DFT results

r²SCAN+rVV10, against HSE06's band edges run on Cu2HgAl2Te5 (space group C222, no. 21), interstitial H (H_i) finished: defect donor level below the conduction band edge = 1.05 eV, acceptor transition level relative to the valence band maximum = 0.51 eV, min(E_T − E_V, E_C − E_T) for the deepest defect level = 0.51 eV, ΔE_form(H_i, q = +1) at the VBM = 1.25 eV
r²SCAN, against HSE06's band edges run on B7AsP6 (space group R3m), interstitial H finished: defect donor level below the conduction band edge = 0.89 eV, min(E_T − E_V, E_C − E_T) for the deepest defect level = 0.48 eV, acceptor transition level relative to the valence band maximum = 0.48 eV, ΔE_form(H_i, q = +1) at the VBM = 2.83 eV
r²SCAN+rVV10, against HSE06's band edges run on (CH4)(S8)2 (space group P-4, no. 81), P atom occupying a S lattice site (P_S) finished: defect donor level below the conduction band edge = 3.06 eV, acceptor transition level relative to the valence band maximum = 2.12 eV, min(E_T − E_V, E_C − E_T) for the deepest defect level = 1.22 eV, acceptor-related photoluminescence band maximum ħω_max = 1.87 eV, classical barrier for nonradiative carrier capture = 3.53 eV
r²SCAN, against HSE06's band edges run on Cu2GaAlTe4 (space group I-4, no. 82), interstitial H (H_i) finished: defect donor level below the conduction band edge = 0.93 eV, acceptor transition level relative to the valence band maximum = 0.63 eV, min(E_T − E_V, E_C − E_T) for the deepest defect level = 0.63 eV, ΔE_form(H_i, q = +1) at the VBM = 1.36 eV
r²SCAN, against HSE06's band edges run on barium dititanate (BaTi2O5) (space group C2, no. 5), interstitial H (H_i) finished: defect donor level below the conduction band edge = 0.20 eV, min(E_T − E_V, E_C − E_T) for the deepest defect level = 0.20 eV, H⁺ interstitial formation energy at the top of the valence band (chemical potential from H2 gas) = -2.09 eV
r²SCAN, against HSE06's band edges run on Mg3ZnO4 (space group I4/mmm, no. 139), interstitial F (F_i) finished: defect donor level below the conduction band edge = 2.38 eV, acceptor transition level relative to the valence band maximum = 2.06 eV, min(E_T − E_V, E_C − E_T) for the deepest defect level = 2.06 eV
r²SCAN+rVV10, against HSE06's band edges run on In2AlAs3 (space group Cmc2_1, no. 36), interstitial H (H_i) finished: defect donor level below the conduction band edge = 0.52 eV, acceptor transition level relative to the valence band maximum = 0.59 eV, min(E_T − E_V, E_C − E_T) for the deepest defect level = 0.52 eV, ΔE_form(H_i, q = +1) at the VBM = 1.31 eV
a hydrogen-like model (on r²SCAN+rVV10's band mass) run on CsZnIn2As3 (space group P4_2/mmc, no. 131), interstitial H (H_i) (remark: a hydrogen-like estimate) finished: defect donor level below the conduction band edge = 0.00 eV, min(E_T − E_V, E_C − E_T) for the deepest defect level = 0.00 eV
r²SCAN, against HSE06's band edges run on NdAlO3 (space group I4/mcm), interstitial K (remark: 4f levels left out) finished: defect donor level below the conduction band edge = 0.42 eV, min(E_T − E_V, E_C − E_T) for the deepest defect level = 0.42 eV
r²SCAN, against HSE06's band edges run on BaLaRhTiO6 (space group P2_1/m, no. 11), interstitial Na (Na_i) finished: defect donor level below the conduction band edge = 0.38 eV, min(E_T − E_V, E_C − E_T) for the deepest defect level = 0.38 eV
r²SCAN+rVV10, against HSE06's band edges run on Ga3Al5Sb8 (space group P-4, no. 81), interstitial H (H_i) finished: defect donor level below the conduction band edge = 1.00 eV, acceptor transition level relative to the valence band maximum = 0.43 eV, min(E_T − E_V, E_C − E_T) for the deepest defect level = 0.43 eV, ΔE_form(H_i, q = +1) at the VBM = 1.48 eV
r²SCAN+rVV10, against HSE06's band edges run on MgCd3Sb8Si2Br16 (space group P3m1, no. 156), interstitial H (H_i) finished: defect donor level below the conduction band edge = 0.99 eV, ΔE_form(H_i, q = +1) at the VBM = 1.31 eV
r²SCAN, against HSE06's band edges run on MgZnO2 (space group P4/mmm), Cu on Mg's site finished: defect donor level below the conduction band edge = 2.53 eV, acceptor transition level relative to the valence band maximum = 2.64 eV, depth of the deepest Cu level = 0.97 eV
r²SCAN+rVV10, against HSE06's band edges run on NaAgSnTe2 (space group Pnma, no. 62), interstitial H (H_i) finished: defect donor level below the conduction band edge = 0.71 eV, acceptor transition level relative to the valence band maximum = 0.56 eV, min(E_T − E_V, E_C − E_T) for the deepest defect level = 0.56 eV, ΔE_form(H_i, q = +1) at the VBM = 1.12 eV
r²SCAN+rVV10, against HSE06's band edges run on As2S15 (space group C2/c, no. 15), As-on-S antisite defect (As_S) finished: defect donor level below the conduction band edge = 2.26 eV, acceptor transition level relative to the valence band maximum = 1.76 eV, min(E_T − E_V, E_C − E_T) for the deepest defect level = 0.98 eV, defect luminescence band maximum = 1.56 eV, classical barrier for nonradiative carrier capture = 3.10 eV
r²SCAN, against HSE06's band edges run on Cu2CdSiS4 (space group I-42m), interstitial H finished: defect donor level below the conduction band edge = 0.94 eV, acceptor transition level relative to the valence band maximum = 1.37 eV, min(E_T − E_V, E_C − E_T) for the deepest defect level = 0.94 eV, ΔE_form(H_i, q = +1) at the VBM = 0.76 eV
r²SCAN, against HSE06's band edges run on calcite-type magnesium carbonate, interstitial Ni (Ni_i) finished: defect donor level below the conduction band edge = 2.88 eV, acceptor transition level relative to the valence band maximum = 5.94 eV, min(E_T − E_V, E_C − E_T) for the deepest defect level = 2.88 eV
r²SCAN, against HSE06's band edges run on BaGeSi3O9 (space group P-6c2), N on O's site finished: defect donor level below the conduction band edge = 5.29 eV, min(E_T − E_V, E_C − E_T) for the deepest defect level = 2.37 eV, acceptor transition level relative to the valence band maximum = 2.37 eV, classical barrier for nonradiative carrier capture = 0.91 eV
r²SCAN, against HSE06's band edges run on Ruddlesden-Popper barium orthostannate, Mn atom occupying a Sn lattice site (Mn_Sn) finished: defect donor level below the conduction band edge = 3.53 eV, acceptor transition level relative to the valence band maximum = 2.83 eV, depth of the deepest Mn level = 1.54 eV
r²SCAN, against HSE06's band edges run on CdBe4Te5 (space group I-4, no. 82), interstitial H (H_i) finished: defect donor level below the conduction band edge = 1.95 eV, acceptor transition level relative to the valence band maximum = 0.92 eV, min(E_T − E_V, E_C − E_T) for the deepest defect level = 0.92 eV, ΔE_form(H_i, q = +1) at the VBM = 1.24 eV
r²SCAN+rVV10, against HSE06's band edges run on Li5InTe3 (space group Pnma), Te vacancy finished: defect donor level below the conduction band edge = 1.02 eV, min(E_T − E_V, E_C − E_T) for the deepest defect level = 0.97 eV
r²SCAN, against HSE06's band edges run on Ca2HfSiO6 (space group P2_1/c, no. 14), interstitial Ag (Ag_i) finished: defect donor level below the conduction band edge = 1.74 eV, acceptor transition level relative to the valence band maximum = 4.91 eV, min(E_T − E_V, E_C − E_T) for the deepest defect level = 1.82 eV
r²SCAN, against HSE06's band edges run on K3Ta2As4O12Cl (space group P-3, no. 147), Ge atom occupying an As lattice site (Ge_As) finished: defect donor level below the conduction band edge = 2.07 eV, acceptor transition level relative to the valence band maximum = 2.21 eV, min(E_T − E_V, E_C − E_T) for the deepest defect level = 2.07 eV
r²SCAN, against HSE06's band edges run on RbTlCuNbOTe3 (space group P2_1/c, no. 14), Sb atom occupying a Te lattice site (Sb_Te) finished: defect donor level below the conduction band edge = 1.31 eV, acceptor transition level relative to the valence band maximum = 0.81 eV, min(E_T − E_V, E_C − E_T) for the deepest defect level = 0.81 eV